formula  space group  system  theory  remark  result
RbSrCl2Br (101) surface  P4/mbm  d_slab = 9.4 Å  rMS-RPBEl  -  IP 6.64 eV
V3Ru4Ni  I4/mmm  -  SevenNet-l3i5 (machine-learned potential)  -  lowest zone-centre optic mode frequency (negative when imaginary) -51.38 cm⁻¹
ReTe2  -  neutral Te vacancy (site 1 of 4) in a sheet, 36 atoms per supercell  DFT-LDA  doubtful  IP 4.49 eV
Fe3CoNi  -  slab cut parallel to the (11-20) plane, t ≈ 7 Å, outermost Fe atoms replaced with Ru  GGA-PBEsol  doubtful  total magnetic moment per atom 0.93 Bohr magnetons per atom
IrNi5 (010) surface  Amm2  d_slab = 6.4 Å  DFT-LDA  doubtful: it includes the strain energy of another functional's geometry  surface energy per unit area 3.35 J/m^2
Y3Ni2Zn (101) surface  P4/mmm  d_slab = 12.9 Å  r²SCAN  -  average nearest-neighbor distance 2.812 Å; extent of the slab's atomic coordinates along the surface normal 11.65 Å; separation of the closest pair of atoms 2.605 Å
VPt3S3Se5  Cm  -  HSE06+D3(BJ)  -  total magnetic moment per atom 0.10 Bohr magnetons per atom
CaMgCu (100) surface  Pbcm  d_slab = 17.1 Å  vdW-DF2  -  electron work function 1.87 eV
Ti2In2N  R-3m  -  GGA-PBEsol  -  volume 16.1 A^3/atom
Ti2RuNi2Al5 (110) surface  P4/mmm  d_slab = 6.2 Å  HSE  doubtful: it includes the strain energy of another functional's geometry  surface energy per unit area 1.97 J/m^2
Ag8In2Sn  C2/m  (110) surface, 8.1 Å film  MGGAC  -  density of states within about 0.2 eV of the Fermi energy 0.314 states/eV per atom
In3Sn4  I4/mmm  -  HSE  -  density of states within about 0.4 eV of the Fermi energy 0.450 states/eV per atom